Calculated properties

| crystal | space group | method | net moment [μB per atom] |
|---|---|---|---|
| K₂MgFeF₆ | C2/m | r2SCAN+rVV10 | 0.4 |